compound	symmetry	functional	result
HfRuIrAl	F-43m	r²SCAN shifted to the HSE06 gap	refractive index n (λ → ∞) 5.47; electronic contribution to the dielectric constant 29.9; refractive index at a wavelength of 589 nm 4.94; absorption threshold for vertical transitions at α = 1 μm⁻¹ 0.64 eV; theoretical E_onset − E_g 0.05 eV; absorption threshold for vertical transitions at α = 10 μm⁻¹ 1.07 eV
cubic Br₆Fr₂RbTl	Fm-3m	r²SCAN+rVV10 shifted to the HSE06 gap	refractive index n (λ → ∞) 1.81; electronic contribution to the dielectric constant 3.27; refractive index at a wavelength of 589 nm 1.88; absorption threshold for vertical transitions at α = 1 μm⁻¹ 3.07 eV; theoretical E_onset − E_g 0.32 eV; absorption threshold for vertical transitions at α = 10 μm⁻¹ 3.48 eV
LiBiW2O8	P2/c	r²SCAN shifted to the HSE06 gap	refractive index n (λ → ∞) 2.25; electronic contribution to the dielectric constant 5.06; refractive index at a wavelength of 589 nm 2.34; birefringence Δn at long wavelengths 0.132; optical anisotropy Δn (589 nm) 0.161; Abbe number V_d 19
monoclinic As₂BaS₄	P2₁/c	r²SCAN+rVV10 shifted to the HSE06 gap	refractive index n (λ → ∞) 2.68; electronic contribution to the dielectric constant 7.17; refractive index at a wavelength of 589 nm 2.95; birefringence Δn at long wavelengths 0.105; optical anisotropy Δn (589 nm) 0.153; absorption threshold for vertical transitions at α = 1 μm⁻¹ 2.50 eV